At the HSE06 level, the (0001) surface of β-Ge3N4 in P63/m (7.7 Å film) shows a calculated smallest direct gap of 1.978 eV.
According to PET-MAD-S 1.6 (machine-learned potential), hexagonal TaVN<sub>2</sub> in P-6m2 (remark: without LO-TO splitting) has a highest zone-center phonon frequency of 697 cm⁻¹.
At the PBE level, a Sb atom occupying a Si lattice site in orthorhombic TiSnSi<sub>2</sub>O<sub>8</sub> in Immm (1-in-6 replacement) (remark: doubtful) shows a net spin moment of the cell of 0.333 μB and a largest spin moment on one atom of 0.157 μB.
At the PBEsol level, the (0 0 1) facet of α-PbO2-type germanium dioxide (9.7 Å thick film) (remark: doubtful: it includes the strain energy of another functional's geometry) shows a surface energy of 1.40 J/m².